1. monoclinic Mg3Te2Se [No. 9]: r²SCAN optical dielectric constant calculated with r2SCAN 4.79
2. cubic zinc rhodium oxide (ZnRh2O4) [No. 227], temperature: 300: PBEsol κ_L in the highest-conductivity direction (BTE, PBEsol, 300 K) 45.29 W/(m K), average lattice thermal conductivity of the isotopically pure crystal at 300 K (BTE, PBEsol) 47.21 W/(m K), 4ph share of the total scattering rate of heat-carrying phonons in a PBEsol phonon BTE calculation at 300 K 7.1 %, MFP above which phonons contribute half of κ_L at 300 K from the Boltzmann transport equation with PBEsol 135.1 nm, phonon thermal conductivity in the a direction at 300 K from the BTE with PBEsol force constants 45.29 W/(m K), BTE-calculated LTC parallel to the b axis at 300 K using the PBEsol functional 45.29 W/(m K)